Compound	Symmetry	Case	Theory	Remark	Result
MgHgSe2	P-4m2	-	r2SCAN+rVV10	-	hydrogenic donor binding energy 10.0 meV; donor Bohr radius 54.5 Å; static dielectric constant for point-charge screening 13.3
AgIn₅Te₈	P-42m, no. 111	-	r2SCAN+rVV10	-	ρ 5.76 g/cm3; formation energy with respect to competing phases -4 meV atom⁻¹; cohesive energy (E_coh) 2.98 eV atom⁻¹
CoNiAs₂	P-3m1, no. 164	-	r²SCAN	-	maximum local moment m_max 0.42 μB; energy advantage of parallel spin alignment over the best alternative arrangement -4.2 meV per magnetic atom
ZnGa₂GeN₄	Pmn2₁, no. 31	-	r2SCAN+rVV10	-	cell volume per atom 11.3 Å³/atom
CaLa₂SnO₆	R3, no. 146	-	HSE06	-	calculated energy band gap 5.30 eV
NbRhGe	Pnma	-	r2SCAN+rVV10	-	cell volume per atom 15.3 Å³/atom
Ca₄Al₂Si₂O₁₁	C2, no. 5	(110) face	r²SCAN	-	surface energy per unit area 1.40 J/m²
Ca₂Rh₅B₄	Fmmm, no. 69	-	r²SCAN	-	formation energy from the elements -0.69 eV atom⁻¹
FeCo₄Al	P4/nmm, no. 129	-	r²SCAN	-	total magnetic moment per atom 1.61 Bohr magnetons per atom
chalcopyrite CdSnSb₂	-	(100) face	r2SCAN+rVV10	-	surface energy per unit area 0.57 J/m²
KZnAs	P4/nmm	-	r²SCAN	-	total magnetic moment per atom 0.00 Bohr magnetons per atom
NbRhTe₅	Cmcm, no. 63	-	r2SCAN+rVV10	-	formation energy from the elements -0.42 eV atom⁻¹
AgHg₂AlTe₄	I-42m, no. 121	-	a fit to the RPA's screening (on r2SCAN's bands)	-	inverse screening length 1.14 Å⁻¹
GaNb₃O₉	Pmc2₁, no. 26	-	r²SCAN	without LO-TO splitting	top zone-centre optical mode 991 cm⁻¹
NbSeS	P-3m1, no. 164	-	r2SCAN+rVV10	-	cell volume per atom 21.0 Å³/atom
LiNb7O12	P21/c	-	HSE06	-	calculated energy band gap 0.64 eV